Computed values

AuInSn in P6₃mc; r2SCAN+SOC; electronic DOS in a window of about ±0.4 eV centered on the Fermi energy: 0.384 states/eV per atom
Au₈Cu₃ in C2/m, neutral H interstitial, cell size N_atoms = 33; PBEsol; electronic DOS in a window of about ±0.4 eV centered on the Fermi energy: 0.283 states/eV per atom
Ge₂TaV₂Zr in P4mm, Hf on the Zr site, substitution level 1/4; mBEEF; electronic DOS in a window of about ±0.4 eV centered on the Fermi energy: 0.451 states/eV per atom
BaCu2Si in R-3m, Ni substituting for Cu, 1 in 16; MS-B86bl; electronic DOS in a window of about ±0.4 eV centered on the Fermi energy: 0.435 states/eV per atom
CuMnTe₂ in P-4m2; r2SCAN; electronic DOS in a window of about ±0.4 eV centered on the Fermi energy: 0.454 states/eV per atom; spin polarization P close to the Fermi level: 64.78 %; highest spin moment of any atom: 4.301 μ_B
LaSiZn in P6₃/mmc, neutral C interstitial, cell size N_atoms = 36; HSE06; electronic DOS in a window of about ±0.4 eV centered on the Fermi energy: 0.394 states/eV per atom
AgCu₂ in I4/mmm, neutral Ag vacancy, cell size N_atoms = 27; r2SCAN+D4; electronic DOS in a window of about ±0.4 eV centered on the Fermi energy: 0.262 states/eV per atom
Al₁₀Cu₂Pt₃ in I4/mmm, Zn on the Cu site, substitution level 1/4; PBEsol; electronic DOS in a window of about ±0.4 eV centered on the Fermi energy: 0.359 states/eV per atom
Hf₃Te in I-4; MS1; electronic DOS in a window of about ±0.4 eV centered on the Fermi energy: 0.661 states/eV per atom
ε-ditungsten carbide, Ti on the W site, substitution level 1/18; r2SCAN; electronic DOS in a window of about ±0.4 eV centered on the Fermi energy: 0.496 states/eV per atom
PdS₂V in P-6m2, neutral S vacancy, cell size N_atoms = 36; PBEsol; electronic DOS in a window of about ±0.4 eV centered on the Fermi energy: 0.581 states/eV per atom
IrLaZn₁₁ in P-1; PBEsol; electronic DOS in a window of about ±0.4 eV centered on the Fermi energy: 0.352 states/eV per atom
Cu₆GaGe in Pmm2; optB88-vdW; electronic DOS in a window of about ±0.4 eV centered on the Fermi energy: 0.294 states/eV per atom
epsilon-Ti2N in P42/mnm, Ce substituting for Ti, 6.25% Ce; HSE06; electronic DOS in a window of about ±0.4 eV centered on the Fermi energy: 0.399 states/eV per atom
HfFeCo4 in F-43m, neutral Fe-on-Hf antisite, 24-atom cell; PBEsol; electronic DOS in a window of about ±0.4 eV centered on the Fermi energy: 1.219 states/eV per atom; spin polarization P close to the Fermi level: -57.44 %; net spin magnetization integrated over the cell: 35.09 μ_B; highest spin moment of any atom: 2.801 μ_B
Ge₂TaTi₂Zr in P4mm, neutral Ta vacancy, cell size N_atoms = 24; BEEF-vdW; electronic DOS in a window of about ±0.4 eV centered on the Fermi energy: 0.822 states/eV per atom
Sr2Pt3AgSn4 in P-4m2, neutral Sr vacancy, 30-atom cell; PBEsol; electronic DOS in a window of about ±0.4 eV centered on the Fermi energy: 0.478 states/eV per atom
Zr2Ti3VC6 in P4/mmm, Ta substituting for Zr, 1 in 8; PBEsol; electronic DOS in a window of about ±0.4 eV centered on the Fermi energy: 0.290 states/eV per atom
BBaPd₄ in Pnma, Pt on the Pd site (11-fold site), substitution level 1/16; r2SCAN+SOC; electronic DOS in a window of about ±0.4 eV centered on the Fermi energy: 0.282 states/eV per atom
Fe₃Ge in Pm-3m, Ag on the Ge site, 25% Ag-doped; r2SCAN; electronic DOS in a window of about ±0.4 eV centered on the Fermi energy: 0.609 states/eV per atom; spin polarization P close to the Fermi level: -41.52 %; net spin magnetization integrated over the cell: 31.35 μ_B; highest spin moment of any atom: 2.748 μ_B
ikunolite (Bi₄S₃) in R-3m, neutral S vacancy (6-fold site), cell size N_atoms = 28; LDA; electronic DOS in a window of about ±0.4 eV centered on the Fermi energy: 0.273 states/eV per atom
NbRh in P4/mmm, W on the Nb site, 25% W-doped; TM; electronic DOS in a window of about ±0.4 eV centered on the Fermi energy: 0.798 states/eV per atom
GaSi₂Ta₅ in I4/mcm, neutral Si on the Ga site, cell size N_atoms = 32; optB88-vdW; electronic DOS in a window of about ±0.4 eV centered on the Fermi energy: 0.302 states/eV per atom
As₃Ir₄La₂Mn in C222; MS1 (remark: not the ground state); electronic DOS in a window of about ±0.4 eV centered on the Fermi energy: 0.509 states/eV per atom; spin polarization P close to the Fermi level: -11.12 %; highest spin moment of any atom: 3.667 μ_B